Experiment gives unstrained O4SiZn2 (R-3) a refractive index of 1.72. When O₄SiZn₂-III (biaxially strained by -1% in the (010) plane) is calculated with GGA-PBEsol, the min. optical phonon freq. at Γ (imag. as negative) is 65.38 cm⁻¹, the direction-averaged optical dielectric constant is 3.255 and the long-wavelength index of refraction (isotropic average) is 1.804.